Simulation summary

compound	system	method	remark	result
clean TiN (100) facet	reaction Ru(EtCp)2 → C14H17Ru* + H* (by C-H scission, on the surface's metal atoms; Ru(EtCp)2 = bis(ethylcyclopentadienyl)ruthenium) at a full inhibitor layer of (dimethylamino)dimethyl(octyl)silane (bound by SiMe2(nOct)(NMe2) → SiC12H28N* + ½ H2; 1.1 per nm²), 1.78 nm² slab cell, gas phase at 10 Pa	transition-state theory on r2SCAN+rVV10	not checked against measurements; its electronic state is in doubt; with estimated vibrations	Arrhenius activation energy for reaction from the adsorbed state (250 °C) 1.60 eV; log10 of the prefactor of the reaction from the adsorbed state in s⁻¹ at 250 °C 13.5; log10(k/s⁻¹) from the adsorbed state at 250 °C -2.0
a-HfO2 (6.7 OH/nm²) bearing O-Ru(EtCp)* formed by O-H* + Ru(EtCp)(dmpd) → O-Ru(EtCp)* + Hdmpd	reaction Ru(EtCp)* + H2 → RuH* + EtCpH, 1.19 nm² slab cell, gas phase at 10 Pa	transition-state theory on optB88-vdW//r2SCAN+rVV10	not checked against measurements; from a constrained structure, not a true saddle; one patch of a glass that a learned potential made; the reference surface relaxed to a lower form; with estimated vibrations	Arrhenius activation energy for reaction from the adsorbed state (250 °C) 0.66 eV; log10(k/s⁻¹) from the adsorbed state at 250 °C 6.5; log10 of the reactive sticking coefficient at 250 °C -26.3
clean Ru(0001) surface	reaction imidazole → C3H3N2* + H* (by C-H scission), 1.01 nm² slab cell, gas phase at 10 Pa	transition-state theory on rev-vdW-DF2//r2SCAN+rVV10	this method missed its lab check on sticking probabilities; a lower path may exist	Arrhenius activation energy for reaction from the adsorbed state (250 °C) 0.31 eV; log10(k/s⁻¹) from the adsorbed state at 250 °C 10.9; log10 of the reverse rate constant in s⁻¹ at 250 °C 6.2; log10 of the reactive sticking coefficient at 250 °C 0.0
clean Cu(100) surface	reaction Ru(tmm)(CO)3 → Ru(tmm)(CO)2* + CO* (Ru(tmm)(CO)3 = tricarbonyl(trimethylenemethane)ruthenium) at a full inhibitor layer of butanethiol (bound by BuSH → C4H9S* + ½ H2; 5.9 per nm²), less one molecule per cell,, 1.01 nm² slab cell, gas phase at 10 Pa	transition-state theory on optB88-vdW//r2SCAN+rVV10	not checked against measurements; the reference layer relaxed to a lower form; with estimated vibrations	Arrhenius activation energy for reaction from the adsorbed state (250 °C) 1.61 eV; log10(k/s⁻¹) from the adsorbed state at 250 °C -2.7; log10 of the one-way (forward) rate per site in s⁻¹ at 250 °C, with no reverse reaction -12.0